DFT results

Calculations on the gas-phase reaction Nb(NMe2)5 + H2 → NbH(NMe2)4 + HNMe2 with PBE0-D3(BJ) yield a magnitude of the imaginary vibrational frequency at the first-order saddle point of 1090 cm-1, a breaking H-H bond length in the transition state of 0.958 Å, a TS Nb-N bond distance (cleaving bond) of 2.237 Å, an internuclear distance of the partially formed N-H bond in the activated complex of 1.438 Å and an internuclear distance of the partially formed Nb-H bond in the activated complex of 2.068 Å. Calculations on the gas-phase reaction Ga(NMe2)3 → GaH(NMe2)2 + MeN=CH2 with PBE0-D3(BJ) yield a magnitude of the imaginary vibrational frequency at the first-order saddle point of 687 cm-1, a TS C-H bond distance (cleaving bond) of 1.686 Å, a TS Ga-N bond distance (cleaving bond) of 2.065 Å and an internuclear distance of the partially formed Ga-H bond in the activated complex of 1.725 Å. With PBE0-D3(BJ), we obtain for the gas-phase reaction Si2H6 + HF → SiH3F + SiH4 a magnitude of the imaginary vibrational frequency at the first-order saddle point of 1158 cm-1, a TS F-H bond distance (cleaving bond) of 1.199 Å, a breaking Si-Si bond length in the transition state of 2.569 Å, an internuclear distance of the partially formed Si-H bond in the activated complex of 1.816 Å and an internuclear distance of the partially formed Si-F bond in the activated complex of 1.961 Å. Calculations on the gas-phase reaction SnMe3(NHEt) → SnHMe3 + HN=CHMe with PBE0-D3(BJ) yield a magnitude of the imaginary vibrational frequency at the first-order saddle point of 804 cm-1, a TS C-H bond distance (cleaving bond) of 1.463 Å, a TS Sn-N bond distance (cleaving bond) of 2.424 Å and an internuclear distance of the partially formed Sn-H bond in the activated complex of 1.934 Å. Calculations on the gas-phase reaction SiCl3(NHiPr) → SiCl3(NH2) + propene with PBE0-D3(BJ) yield a magnitude of the imaginary vibrational frequency at the first-order saddle point of 1611 cm-1, a TS C-H bond distance (cleaving bond) of 1.268 Å, a TS N-C bond distance (cleaving bond) of 2.254 Å and an internuclear distance of the partially formed N-H bond in the activated complex of 1.511 Å. With PBE0-D3(BJ), we obtain for the gas-phase reaction Mo(NEt2)5 → Mo(NHEt)(NEt2)4 + C2H4 a magnitude of the imaginary vibrational frequency at the first-order saddle point of 1496 cm-1, a TS C-H bond distance (cleaving bond) of 1.628 Å, a TS N-C bond distance (cleaving bond) of 1.511 Å and an internuclear distance of the partially formed N-H bond in the activated complex of 1.189 Å. With PBE0-D3(BJ), we obtain for the gas-phase reaction B(OMe)3 → BH(OMe)2 + HCHO a magnitude of the imaginary vibrational frequency at the first-order saddle point of 641 cm-1, a TS C-H bond distance (cleaving bond) of 1.600 Å, a TS B-O bond distance (cleaving bond) of 1.905 Å and an internuclear distance of the partially formed B-H bond in the activated complex of 1.284 Å. Calculations on the gas-phase reaction Ag(NEt2) → Ag(NHEt) + C2H4 with PBE0-D3(BJ) yield a magnitude of the imaginary vibrational frequency at the first-order saddle point of 1913 cm-1, a TS C-H bond distance (cleaving bond) of 1.499 Å, a TS N-C bond distance (cleaving bond) of 1.518 Å and an internuclear distance of the partially formed N-H bond in the activated complex of 1.251 Å. With PBE0-D3(BJ), we obtain for the gas-phase reaction SiMe(OMe)3 + NH3 → SiMe(NH2)(OMe)2 + MeOH a magnitude of the imaginary vibrational frequency at the first-order saddle point of 953 cm-1, a TS N-H bond distance (cleaving bond) of 1.208 Å, a TS Si-O bond distance (cleaving bond) of 2.099 Å, an internuclear distance of the partially formed O-H bond in the activated complex of 1.261 Å and an internuclear distance of the partially formed Si-N bond in the activated complex of 1.855 Å. With PBE0-D3(BJ), we obtain for the gas-phase reaction ZrH4 + H2S → ZrH3(SH) + H2 a magnitude of the imaginary vibrational frequency at the first-order saddle point of 296 cm-1, a TS S-H bond distance (cleaving bond) of 1.406 Å, a TS Zr-H bond distance (cleaving bond) of 1.892 Å, a H···H separation in the TS geometry for the nascent bond of 1.593 Å and an internuclear distance of the partially formed Zr-S bond in the activated complex of 2.740 Å. Calculations on the gas-phase reaction BBr3 + H2S → BBr2(SH) + HBr with PBE0-D3(BJ) yield a magnitude of the imaginary vibrational frequency at the first-order saddle point of 708 cm-1, a TS S-H bond distance (cleaving bond) of 1.684 Å, a TS B-Br bond distance (cleaving bond) of 2.386 Å, an internuclear distance of the partially formed Br-H bond in the activated complex of 1.652 Å and an internuclear distance of the partially formed B-S bond in the activated complex of 1.924 Å. With PBE0-D3(BJ), we obtain for the gas-phase reaction Ir(Me-amd)(chd) + NH3 → Ir(NH2)(chd) + HMe-amd (Me-amd: N,N'-dimethylacetamidinato, chd: 1,3-cyclohexadiene) a magnitude of the imaginary vibrational frequency at the first-order saddle point of 955 cm-1, a TS N-H bond distance (cleaving bond) of 1.268 Å, a TS Ir-N bond distance (cleaving bond) of 3.341 Å, an internuclear distance of the partially formed N-H bond in the activated complex of 1.268 Å and an internuclear distance of the partially formed Ir-N bond in the activated complex of 2.073 Å. Calculations on the gas-phase reaction GaCp + H2O → Ga(OH) + CpH with PBE0-D3(BJ) yield a magnitude of the imaginary vibrational frequency at the first-order saddle point of 1046 cm-1, a TS O-H bond distance (cleaving bond) of 1.305 Å, a TS Ga-C bond distance (cleaving bond) of 3.407 Å, an internuclear distance of the partially formed C-H bond in the activated complex of 1.339 Å and an internuclear distance of the partially formed Ga-O bond in the activated complex of 1.962 Å. With PBE0-D3(BJ), we obtain for the gas-phase reaction SiMe3(OiPr) → SiMe3(OH) + propene a magnitude of the imaginary vibrational frequency at the first-order saddle point of 1790 cm-1, a TS C-H bond distance (cleaving bond) of 1.317 Å, a TS O-C bond distance (cleaving bond) of 2.018 Å and an internuclear distance of the partially formed O-H bond in the activated complex of 1.337 Å. With PBE0-D3(BJ), we obtain for the gas-phase reaction SbEt3 + H2O → SbEt2(OH) + C2H6 a magnitude of the imaginary vibrational frequency at the first-order saddle point of 1453 cm-1, a TS O-H bond distance (cleaving bond) of 1.267 Å, a TS Sb-C bond distance (cleaving bond) of 2.604 Å, an internuclear distance of the partially formed C-H bond in the activated complex of 1.353 Å and an internuclear distance of the partially formed Sb-O bond in the activated complex of 2.306 Å. Calculations on the gas-phase reaction AsMe3 + HF → AsMe2F + CH4 with PBE0-D3(BJ) yield a magnitude of the imaginary vibrational frequency at the first-order saddle point of 846 cm-1, a TS F-H bond distance (cleaving bond) of 1.332 Å, a TS As-C bond distance (cleaving bond) of 2.433 Å, an internuclear distance of the partially formed C-H bond in the activated complex of 1.245 Å and an internuclear distance of the partially formed As-F bond in the activated complex of 2.207 Å. Calculations on the gas-phase reaction Al(CH3CH(CH2)CH3)2(N(CH3)2) → AlH(CH3CH(CH2)CH3)(N(CH3)2) + CH3C(CH2)CH3 with PBE0-D3(BJ) yield an abs(ν_imag) at the TS of 640 cm-1, a stretched C-H bond length in the TS geometry (bond breaking) of 1.715 Å, a stretched Al-C bond length in the TS geometry (bond breaking) of 2.10 Å and an aluminum-hydrogen distance in the activated complex (bond being formed) of 1.668 Å. Calculations on the gas-phase reaction MoO(NMe2)4 → Mo(O)H(NMe2)3 + MeN=CH2 with PBE0-D3(BJ) yield a magnitude of the imaginary vibrational frequency at the first-order saddle point of 364 cm-1, a TS C-H bond distance (cleaving bond) of 1.569 Å, a TS Mo-N bond distance (cleaving bond) of 2.541 Å and an internuclear distance of the partially formed Mo-H bond in the activated complex of 1.784 Å. With PBE0-D3(BJ), we obtain for the gas-phase reaction SbH2(NHtBu) → SbH2(NH2) + Me2C=CH2 a magnitude of the imaginary vibrational frequency at the first-order saddle point of 1195 cm-1, a TS C-H bond distance (cleaving bond) of 1.688 Å, a TS N-C bond distance (cleaving bond) of 1.577 Å and an internuclear distance of the partially formed N-H bond in the activated complex of 1.143 Å. Calculations on the gas-phase reaction Si(CH3)3(OH) → Si(CH3)2(O) + CH4 with PBE0-D3(BJ) yield an abs(ν_imag) at the TS of 1418 cm-1, a stretched O-H bond length in the TS geometry (bond breaking) of 1.418 Å, a stretched Si-C bond length in the TS geometry (bond breaking) of 2.15 Å and a carbon-hydrogen distance in the activated complex (bond being formed) of 1.333 Å. With PBE0-D3(BJ), we obtain for the gas-phase reaction La(NMe2)3 → LaH(NMe2)2 + MeN=CH2 a magnitude of the imaginary vibrational frequency at the first-order saddle point of 133 cm-1, a TS C-H bond distance (cleaving bond) of 2.553 Å, a TS La-N bond distance (cleaving bond) of 2.621 Å and an internuclear distance of the partially formed La-H bond in the activated complex of 2.210 Å. Calculations on the gas-phase reaction Si(vinyl)Cl3 → SiHCl3 + C2H2 with PBE0-D3(BJ) yield a magnitude of the imaginary vibrational frequency at the first-order saddle point of 666 cm-1, a TS C-H bond distance (cleaving bond) of 1.648 Å, a TS Si-C bond distance (cleaving bond) of 2.080 Å and an internuclear distance of the partially formed Si-H bond in the activated complex of 1.539 Å. With PBE0-D3(BJ), we obtain for the gas-phase reaction Fe(acac)3 + NH3 → Fe(NH2)(acac)2 + Hacac (acac: acetylacetonato) (remark: a ground state's spin is unsure) a magnitude of the imaginary vibrational frequency at the first-order saddle point of 678 cm-1, a TS N-H bond distance (cleaving bond) of 1.335 Å, a TS Fe-O bond distance (cleaving bond) of 3.610 Å, an internuclear distance of the partially formed O-H bond in the activated complex of 1.154 Å and an internuclear distance of the partially formed Fe-N bond in the activated complex of 1.946 Å. Calculations on the gas-phase reaction RhCp(cod) + NH3 → Rh(NH2)(cod) + CpH (cod: 1,5-cyclooctadiene) with PBE0-D3(BJ) yield a magnitude of the imaginary vibrational frequency at the first-order saddle point of 405 cm-1, a TS N-H bond distance (cleaving bond) of 1.695 Å, a TS Rh-C bond distance (cleaving bond) of 3.306 Å, an internuclear distance of the partially formed C-H bond in the activated complex of 1.179 Å and an internuclear distance of the partially formed Rh-N bond in the activated complex of 2.035 Å.